Simulation summary

DFT (PBEsol) predicts that Sc2YN3 [I4/mmm, #139] (-2.25% biaxial strain in the (110) plane) has an atomic volume of 11.9 Å3/atom.